When GdLuCu2Ge2 [P3m1] is calculated with r²SCAN, the plasma energy is 2.08 eV, the root-mean-square Fermi velocity is 4.55 ×10⁵ m/s, the interconnect figure of merit ρλ is 55.4 ×10⁻¹⁶ Ω m², the minimum plasma frequency is 0.90 eV, the maximum Drude plasma frequency is 2.47 eV and the ρ × λ (best axis) is 39.7 ×10⁻¹⁶ Ω m².

We ran r2SCAN+rVV10 on the calcium lanthanum selenide Ca3LaSe4 [No. 65] and found that its plasma energy is 3.22 eV, its root-mean-square Fermi velocity is 6.37 ×10⁵ m/s, its interconnect figure of merit ρλ is 30.5 ×10⁻¹⁶ Ω m², its minimum plasma frequency is 2.97 eV, its maximum Drude plasma frequency is 3.42 eV and its ρ × λ (best axis) is 27.7 ×10⁻¹⁶ Ω m².

We ran r²SCAN on the Mg-In-Sn compound Mg3In12Sn [No. 123] and found that its plasma energy is 7.01 eV, its root-mean-square Fermi velocity is 11.2 ×10⁵ m/s, its interconnect figure of merit ρλ is 11.9 ×10⁻¹⁶ Ω m², its minimum plasma frequency is 6.43 eV, its maximum Drude plasma frequency is 7.29 eV and its ρ × λ (best axis) is 11.1 ×10⁻¹⁶ Ω m².

We ran r²SCAN on the lanthanum palladium phosphide LaPd2P2 [No. 139] and found that its plasma energy is 4.29 eV, its root-mean-square Fermi velocity is 6.57 ×10⁵ m/s, its interconnect figure of merit ρλ is 18.0 ×10⁻¹⁶ Ω m², its minimum plasma frequency is 4.07 eV, its maximum Drude plasma frequency is 4.68 eV and its ρ × λ (best axis) is 15.8 ×10⁻¹⁶ Ω m².

We ran r²SCAN on TaZn2 [P63/mmc] and found that its plasma energy is 2.70 eV, its root-mean-square Fermi velocity is 3.55 ×10⁵ m/s, its interconnect figure of merit ρλ is 27.2 ×10⁻¹⁶ Ω m², its minimum plasma frequency is 2.51 eV, its maximum Drude plasma frequency is 3.06 eV and its ρ × λ (best axis) is 21.4 ×10⁻¹⁶ Ω m².

When the europium rhodium boride Eu3Rh8B6 [No. 69] is calculated with r²SCAN, the plasma energy is 2.59 eV, the root-mean-square Fermi velocity is 2.65 ×10⁵ m/s, the interconnect figure of merit ρλ is 24.3 ×10⁻¹⁶ Ω m², the minimum plasma frequency is 2.28 eV, the maximum Drude plasma frequency is 2.92 eV and the ρ × λ (best axis) is 19.6 ×10⁻¹⁶ Ω m².

When the lithium gold germanide Li5Au5Ge2 [No. 166] is calculated with r²SCAN, the plasma energy is 4.63 eV, the root-mean-square Fermi velocity is 6.72 ×10⁵ m/s, the interconnect figure of merit ρλ is 17.9 ×10⁻¹⁶ Ω m², the minimum plasma frequency is 2.76 eV, the maximum Drude plasma frequency is 5.33 eV and the ρ × λ (best axis) is 14.5 ×10⁻¹⁶ Ω m².

We ran r2SCAN+rVV10 on the Rh-Bi compound RhBi2 [No. 58] and found that its plasma energy is 3.67 eV, its root-mean-square Fermi velocity is 6.50 ×10⁵ m/s, its interconnect figure of merit ρλ is 24.4 ×10⁻¹⁶ Ω m², its minimum plasma frequency is 3.18 eV, its maximum Drude plasma frequency is 4.48 eV and its ρ × λ (best axis) is 16.0 ×10⁻¹⁶ Ω m².

When GeSe5SnSr2 [No. 36] is calculated with r2SCAN+rVV10, the plasma energy is 1.37 eV, the root-mean-square Fermi velocity is 3.36 ×10⁵ m/s, the interconnect figure of merit ρλ is 96.3 ×10⁻¹⁶ Ω m², the minimum plasma frequency is 1.11 eV, the maximum Drude plasma frequency is 1.74 eV and the ρ × λ (best axis) is 63.9 ×10⁻¹⁶ Ω m².

We ran r²SCAN on the La-Ni-Ru compound La3NiRu [No. 59] and found that its plasma energy is 2.69 eV, its root-mean-square Fermi velocity is 2.90 ×10⁵ m/s, its interconnect figure of merit ρλ is 21.7 ×10⁻¹⁶ Ω m², its minimum plasma frequency is 2.10 eV, its maximum Drude plasma frequency is 3.13 eV and its ρ × λ (best axis) is 15.9 ×10⁻¹⁶ Ω m².

We ran r²SCAN on the Sr-Au-Be compound SrAu3Be [No. 129] and found that its plasma energy is 5.48 eV, its root-mean-square Fermi velocity is 8.57 ×10⁵ m/s, its interconnect figure of merit ρλ is 15.0 ×10⁻¹⁶ Ω m², its minimum plasma frequency is 4.84 eV, its maximum Drude plasma frequency is 5.78 eV and its ρ × λ (best axis) is 13.7 ×10⁻¹⁶ Ω m².

We ran r²SCAN on the calcium tin boride CaSnB [No. 187] and found that its plasma energy is 4.33 eV, its root-mean-square Fermi velocity is 6.87 ×10⁵ m/s, its interconnect figure of merit ρλ is 18.5 ×10⁻¹⁶ Ω m², its minimum plasma frequency is 3.90 eV, its maximum Drude plasma frequency is 4.54 eV and its ρ × λ (best axis) is 16.8 ×10⁻¹⁶ Ω m².

When the Y-Mg-Rh compound Y3MgRh2 [No. 72] is calculated with r²SCAN, the plasma energy is 2.66 eV, the root-mean-square Fermi velocity is 3.90 ×10⁵ m/s, the interconnect figure of merit ρλ is 28.5 ×10⁻¹⁶ Ω m², the minimum plasma frequency is 2.33 eV, the maximum Drude plasma frequency is 3.12 eV and the ρ × λ (best axis) is 21.5 ×10⁻¹⁶ Ω m².

We ran r²SCAN on the niobium indium boride Nb2InB [No. 194] and found that its plasma energy is 3.01 eV, its root-mean-square Fermi velocity is 4.84 ×10⁵ m/s, its interconnect figure of merit ρλ is 28.4 ×10⁻¹⁶ Ω m², its minimum plasma frequency is 3.00 eV, its maximum Drude plasma frequency is 3.03 eV and its ρ × λ (best axis) is 28.1 ×10⁻¹⁶ Ω m².

When the Nd-Fe-Al compound NdFe4Al8 [No. 139] is calculated with r²SCAN, the plasma energy is 3.79 eV, the root-mean-square Fermi velocity is 3.91 ×10⁵ m/s, the interconnect figure of merit ρλ is 15.6 ×10⁻¹⁶ Ω m², the minimum plasma frequency is 3.06 eV, the maximum Drude plasma frequency is 4.11 eV and the ρ × λ (best axis) is 13.3 ×10⁻¹⁶ Ω m².

We ran r²SCAN on the Ti-Mn-Al compound Ti3Mn4Al [No. 123] and found that its plasma energy is 3.75 eV, its root-mean-square Fermi velocity is 3.04 ×10⁵ m/s, its interconnect figure of merit ρλ is 11.6 ×10⁻¹⁶ Ω m², its minimum plasma frequency is 0.80 eV, its maximum Drude plasma frequency is 4.56 eV and its ρ × λ (best axis) is 7.95 ×10⁻¹⁶ Ω m².

We ran r2SCAN+rVV10 on La6Bi2As3Te [C2/m] and found that its plasma energy is 2.61 eV, its root-mean-square Fermi velocity is 5.96 ×10⁵ m/s, its interconnect figure of merit ρλ is 43.6 ×10⁻¹⁶ Ω m², its minimum plasma frequency is 2.44 eV, its maximum Drude plasma frequency is 2.73 eV and its ρ × λ (best axis) is 39.6 ×10⁻¹⁶ Ω m².

When the Mg-Ir-Cu-In compound Mg3IrCu2In3 [No. 189] is calculated with r²SCAN, the plasma energy is 5.00 eV, the root-mean-square Fermi velocity is 7.21 ×10⁵ m/s, the interconnect figure of merit ρλ is 15.8 ×10⁻¹⁶ Ω m², the minimum plasma frequency is 4.20 eV, the maximum Drude plasma frequency is 5.35 eV and the ρ × λ (best axis) is 14.3 ×10⁻¹⁶ Ω m².

We ran r²SCAN on the zirconium zinc germanide Zr2ZnGe2 [No. 12] and found that its plasma energy is 2.06 eV, its root-mean-square Fermi velocity is 3.56 ×10⁵ m/s, its interconnect figure of merit ρλ is 46.9 ×10⁻¹⁶ Ω m², its minimum plasma frequency is 1.67 eV, its maximum Drude plasma frequency is 2.43 eV and its ρ × λ (best axis) is 34.2 ×10⁻¹⁶ Ω m².

We ran r2SCAN+U on the potassium calcium cerium oxide K3CaCe2O6 [No. 12] and found that its plasma energy is 0.27 eV, its root-mean-square Fermi velocity is 0.27 ×10⁵ m/s, its interconnect figure of merit ρλ is 190 ×10⁻¹⁶ Ω m², its minimum plasma frequency is 0.07 eV, its maximum Drude plasma frequency is 0.33 eV and its ρ × λ (best axis) is 129 ×10⁻¹⁶ Ω m².

We ran r²SCAN on the Mg-Zr-Ga compound MgZr2Ga [No. 123] and found that its plasma energy is 4.19 eV, its root-mean-square Fermi velocity is 4.04 ×10⁵ m/s, its interconnect figure of merit ρλ is 12.1 ×10⁻¹⁶ Ω m², its minimum plasma frequency is 2.93 eV, its maximum Drude plasma frequency is 4.69 eV and its ρ × λ (best axis) is 9.80 ×10⁻¹⁶ Ω m².

We ran r²SCAN on BaSrSi2 [Amm2] and found that its plasma energy is 2.04 eV, its root-mean-square Fermi velocity is 4.19 ×10⁵ m/s, its interconnect figure of merit ρλ is 54.2 ×10⁻¹⁶ Ω m², its minimum plasma frequency is 1.09 eV, its maximum Drude plasma frequency is 2.81 eV and its ρ × λ (best axis) is 34.4 ×10⁻¹⁶ Ω m².

When the scandium magnesium oxide Sc2MgO [No. 160] is calculated with r²SCAN, the plasma energy is 2.60 eV, the root-mean-square Fermi velocity is 3.06 ×10⁵ m/s, the interconnect figure of merit ρλ is 25.0 ×10⁻¹⁶ Ω m², the minimum plasma frequency is 1.40 eV, the maximum Drude plasma frequency is 3.03 eV and the ρ × λ (best axis) is 18.8 ×10⁻¹⁶ Ω m².

When the Fe-Rh-Sn compound Fe3Rh4Sn [No. 123] is calculated with r²SCAN, the plasma energy is 3.25 eV, the root-mean-square Fermi velocity is 4.02 ×10⁵ m/s, the interconnect figure of merit ρλ is 20.1 ×10⁻¹⁶ Ω m², the minimum plasma frequency is 2.31 eV, the maximum Drude plasma frequency is 4.59 eV and the ρ × λ (best axis) is 10.3 ×10⁻¹⁶ Ω m².

We ran r²SCAN on the La-In-Al compound LaInAl [No. 187] and found that its plasma energy is 3.65 eV, its root-mean-square Fermi velocity is 5.30 ×10⁵ m/s, its interconnect figure of merit ρλ is 20.3 ×10⁻¹⁶ Ω m², its minimum plasma frequency is 3.04 eV, its maximum Drude plasma frequency is 3.92 eV and its ρ × λ (best axis) is 18.3 ×10⁻¹⁶ Ω m².

When La2Ru2Ga2C [C2/m] is calculated with r²SCAN, the plasma energy is 2.97 eV, the root-mean-square Fermi velocity is 3.96 ×10⁵ m/s, the interconnect figure of merit ρλ is 23.0 ×10⁻¹⁶ Ω m², the minimum plasma frequency is 2.21 eV, the maximum Drude plasma frequency is 3.36 eV and the ρ × λ (best axis) is 18.7 ×10⁻¹⁶ Ω m².

When the Cu-Zn-Ga compound Cu3Zn2Ga8 [No. 10] is calculated with r²SCAN, the plasma energy is 6.77 eV, the root-mean-square Fermi velocity is 10.1 ×10⁵ m/s, the interconnect figure of merit ρλ is 11.4 ×10⁻¹⁶ Ω m², the minimum plasma frequency is 6.22 eV, the maximum Drude plasma frequency is 7.51 eV and the ρ × λ (best axis) is 9.63 ×10⁻¹⁶ Ω m².

We ran r2SCAN+U+rVV10 on the potassium silver manganese bromide K2AgMnBr6 [No. 14] and found that its plasma energy is 1.47 eV, its root-mean-square Fermi velocity is 3.66 ×10⁵ m/s, its interconnect figure of merit ρλ is 89.2 ×10⁻¹⁶ Ω m², its minimum plasma frequency is 1.28 eV, its maximum Drude plasma frequency is 1.74 eV and its ρ × λ (best axis) is 68.3 ×10⁻¹⁶ Ω m².

When Ce4O4Se3 [No. 38] is calculated with r²SCAN, the plasma energy is 1.13 eV, the root-mean-square Fermi velocity is 1.74 ×10⁵ m/s, the interconnect figure of merit ρλ is 132 ×10⁻¹⁶ Ω m², the minimum plasma frequency is 0.15 eV, the maximum Drude plasma frequency is 1.93 eV and the ρ × λ (best axis) is 49.6 ×10⁻¹⁶ Ω m².

When the barium gallium germanide BaGa4Ge3 [No. 123] is calculated with r²SCAN, the plasma energy is 5.91 eV, the root-mean-square Fermi velocity is 10.1 ×10⁵ m/s, the interconnect figure of merit ρλ is 15.2 ×10⁻¹⁶ Ω m², the minimum plasma frequency is 2.50 eV, the maximum Drude plasma frequency is 7.01 eV and the ρ × λ (best axis) is 11.0 ×10⁻¹⁶ Ω m².

When the Sr-Cu-Ga-Al compound SrCuGa2Al [No. 119] is calculated with r²SCAN, the plasma energy is 5.45 eV, the root-mean-square Fermi velocity is 8.43 ×10⁵ m/s, the interconnect figure of merit ρλ is 14.1 ×10⁻¹⁶ Ω m², the minimum plasma frequency is 5.31 eV, the maximum Drude plasma frequency is 5.73 eV and the ρ × λ (best axis) is 13.5 ×10⁻¹⁶ Ω m².

When the thallium tin bromide Tl5Sn3Br12 [No. 189] is calculated with r2SCAN+rVV10, the plasma energy is 0.62 eV, the root-mean-square Fermi velocity is 1.24 ×10⁵ m/s, the interconnect figure of merit ρλ is 170 ×10⁻¹⁶ Ω m², the minimum plasma frequency is 0.43 eV, the maximum Drude plasma frequency is 0.89 eV and the ρ × λ (best axis) is 93.4 ×10⁻¹⁶ Ω m².